Formula & Space group & Case & Theory & Remark & Result \\
\hline
orthorhombic potassium copper sulfide (KCuS) & Pnma & I_S, sublattice concentration 1/8 & MS0 & - & calculated largest energy gap near the Fermi level 0.979 eV; calculated HOMO-LUMO gap 0.316 eV \\
tetragonal intermetallic TaNb2MoCo12 & I4mm & neutral Mo_Co (site 3 of 4), 32-atom supercell, referenced to the pure elements & GGA-PBEsol & - & E_f 1.2 eV \\
trigonal Si2GeSn & P-3m1 & P_Ge, sublattice concentration 1/8 & HSE06 hybrid DFT & - & calculated HOMO-LUMO gap 0.000 eV \\
tetragonal intermetallic Sr2AgSn5 & I4mm & - & HISS & - & density of states N(E) averaged over approximately EF ± 0.4 eV 0.339 states/eV per atom \\
monoclinic intermetallic Ta3Nb3W & Cm & - & PET-OMAD-S (machine-learned potential) & - & volume per atom 17 A^3/atom \\
MgV5Ru6 & Immm & (001) surface, 6.3 Å film & HSE12s & - & calculated bandgap 0.0 eV \\
L12 CrNi3 & - & - & optB88-vdW & - & density of states N(E) averaged over approximately EF ± 0.4 eV 1.250 states/eV per atom; spin polarization P close to the Fermi level 63.87 %; highest spin moment of any atom 2.136 Bohr magnetons \\
Sc2PdAg & Fm-3m & (110) surface, 4.7 Å film & vdW-DF3-opt2 & doubtful: it includes the strain energy of another functional's geometry & surface energy σ 1.3 J/m^2 \\
KNaSn2Cl6 & R3 & neutral K vacancy, 40-atom cell, from the pure elements & SevenNet-0 (machine-learned potential) & - & E_f 2.9 eV \\
Sc2Zn3In3 & Pmmm & Lu substituting for Sc, 1 in 8 & HSE06 hybrid DFT & - & density of states N(E) averaged over approximately EF ± 0.4 eV 0.385 states/eV per atom \\
Fe5Co4Ge & C2/m & (100) surface, 5.7 Å film & r2SCAN meta-GGA & - & density of states N(E) averaged over approximately EF ± 0.2 eV 0.638 states/eV per atom; spin polarization P close to the Fermi level -57.03 %; highest spin moment of any atom 3.198 Bohr magnetons \\
orthorhombic Zn8SSeTe6 & Pmm2 & neutral Te_i, 32-atom supercell, referenced to the pure elements & r²SCAN+D4 & - & E_f 2.1 eV \\
orthorhombic intermetallic Fe3Co7Pd2 & Pmmm & - & HSE06 hybrid DFT & - & highest spin moment of any atom 3.307 Bohr magnetons \\
rhombohedral Ge2SnN4 & R3m & - & SevenNet-0 (machine-learned potential) & - & shear modulus (VRH average) 85.73 GPa; Hill Young's modulus EH 222.5 GPa; elastic stiffness coefficient c11 322.3 GPa; elastic stiffness coefficient c12 131.4 GPa; elastic stiffness coefficient c13 101.1 GPa; elastic stiffness coefficient c33 338.0 GPa \\
tetragonal intermetallic Zr2Ni2Ag & P4/mbm & - & r2SCAN meta-GGA & - & density of states N(E) averaged over approximately EF ± 0.4 eV 0.710 states/eV per atom \\
monoclinic Pb3SSeTe & C2/m & - & r2SCAN meta-GGA & doubtful & me* 0.18 mₑ \\
trigonal intermetallic Ti2Mn4Al3 & P-3m1 & neutral Ti_Al (next to 8 Mn and 6 Ti), 36-atom supercell, referenced to the pure elements & BEEF-vdW & doubtful: it includes the strain energy of another functional's geometry & E_f 0.5 eV \\
orthorhombic RbAu2PSe4 & I222 & (010) surface plane, 4.0 Å thick film & r2SCAN meta-GGA & - & IP 5.5 eV \\
tetragonal scandium indium aluminum nitride (Sc2InAlN4) & P4/mmm & neutral V_In, 32-atom supercell, referenced to the pure elements & DFT-LDA & doubtful: it includes the strain energy of another functional's geometry & E_f 4.1 eV \\
monoclinic NbW4S8Se2 & Cm & two-dimensional (2D) nanosheet, 2 monolayers & SG4 & - & density of states N(E) averaged over approximately EF ± 0.2 eV 0.261 states/eV per atom \\
monoclinic intermetallic Au2Ag7Ga2 & C2/m & - & r²SCAN+SOC & - & density of states N(E) averaged over approximately EF ± 0.4 eV 0.264 states/eV per atom \\
orthorhombic WMoSeTe3 & Pmm2 & - & rev-vdW-DF2 & - & calculated largest energy gap near the Fermi level 0.734 eV; calculated HOMO-LUMO gap 0.734 eV \\
trigonal PbGeTeO6 & P312 & (11-20) surface plane, 10.2 Å thick film & HSE06 hybrid DFT & - & electron affinity (EA) 4.0 eV \\
A15 Mo3Al & Pm-3n & Nb substituting for Al, 25% Nb & r2SCAN meta-GGA & - & cell parameter a 4.988 Å; mean dopant–neighbour distance over the 12 closest atoms 2.822 Å; per-atom volume change ΔV/V0 2.340 % \\